First-principles data

When Sr2ZrHfO6 (space group I4/m) is calculated with r²SCAN, the calculated band gap is 4.47 eV.

We ran HSE06@PBE on ordered W₀.₂₅Mo₀.₇₅S₂ (space group Pmm2) (+2.4% isotropic strain within the (001) plane) and found that its calculated band gap is 1.41 eV.

We ran r²SCAN on Ta2Se3 (space group P21/m) and found that its calculated band gap is 0.00 eV.

We ran PBE on AlTaO4 (space group Cmmm) (+3.6% shear strain between [100] and [001]) and found that its calculated band gap is 1.86 eV.